Simulation summary

ordered Sc0.5In0.5N [R-3m], ε_[0001] = -1.5%, uniaxial by GW (G0W0@PBE) => theoretical E_g^dir 3.048 eV
ordered CuGa0.5In0.5O2 [P-3m1] by GW (G0W0@PBE) => theoretical E_g^dir 2.274 eV
PbTa2O6 (lead metatantalate) [Pnma], ε = +1.6% along [001], all other strain components zero by PBEsol => theoretical E_g^dir 2.642 eV
GaHO2, atomically thin sheet by HSEsol => theoretical E_g^dir 4.269 eV